According to r2SCAN ΔSCF on r2SCAN+rVV10 geometries, a surface Mo atom (bonded to 2 O and 10 Mo, and to Cl of the adsorbate; 1.1 Å below the adsorbate-free surface's top heavy atom) beside reacted MoOCl4 (split into Cl3MoO (on Mo and O) and Cl (on Mo)) on Mo(110)-(2×1)-O (θ = 1/2, 3-fold hollow sites) (surface coverage 0.89 nm⁻²) (remark: its lab check passed, but had no case like this; other products may be lower) has a Mo 3d5/2 BE (vs. E_F, one-point calibration to experiment) of 228.34 eV, a binding energy offset of the molybdenum 3d5/2 photoemission peak from the substrate's own peak of 0.44 eV, a ΔBE_initial(Mo 3d5/2) vs. substrate peak of 0.55 eV and a final-state component of the Mo 3d5/2 CLS (referenced to the substrate line) of -0.11 eV.